BiSb3SeTe5, neutral Te vacancy (site 2 of 5) in a sheet, 20-atom cell | HSE06@PBE (remark: doubtful) | VBM depth below vacuum 4.50 eV
ordered In0.5Ga0.5As0.25Sb0.75(11-20) (P3m1), 4.4 Å film | r2SCAN+D3(BJ) | VBM depth below vacuum 5.36 eV
pyrite-type plumbic oxide(001) (Pa-3), 10.8 Å film | GGA-PBEsol | VBM depth below vacuum 7.59 eV
ordered WS1.4Se0.6 (Cm), two-dimensional (2D) nanosheet, 1 layer | TM (remark: doubtful) | VBM depth below vacuum 5.45 eV
TeSe2 (R-3m), two-dimensional (2D) nanosheet, 2 layers | HSE06+D3 (remark: doubtful: the reference from which the result counts may be unsound) | VBM depth below vacuum 5.79 eV
lithium azide (LiN3) (C2/m), (010) facet, 6.6 Å film | r²SCAN | VBM depth below vacuum 6.16 eV
La2AuP2O(110) (C2/m), 11.9 Å film | HSEsol+SOC | VBM depth below vacuum 3.09 eV
BaBi2O6(010) (Fddd), 6.1 Å film | r²SCAN | VBM depth below vacuum 6.42 eV
LiTaO2 (P63/mmc), (11-20) surface, 7.2 Å film | GGA-PBEsol | VBM depth below vacuum 3.19 eV
1T-hafnium(IV) sulfide, two-dimensional (2D) nanosheet, 2 layers | DFT-LDA | VBM depth below vacuum 6.51 eV
BaSrPtO3(100) (C2/m), 19.4 Å film | SCAN+rVV10 | VBM depth below vacuum 2.29 eV
scandium(III) iodide, Ti atom occupying a Sc lattice site in a sheet, 1 in 8 | GGA-PBEsol | VBM depth below vacuum 4.79 eV
NaMg2InSe4(100) (I-42m), 12.5 Å film | HSE | VBM depth below vacuum 6.12 eV
PtNiS4 (P2/m), sheet, 1 layer | DFT-LDA | VBM depth below vacuum 6.30 eV
K2VBr6 (C2/m), (001) surface, 11.8 Å film | r²SCAN | VBM depth below vacuum 6.15 eV
cadmium metagermanate(001) (C2/c), 5.3 Å film | HSE | VBM depth below vacuum 7.02 eV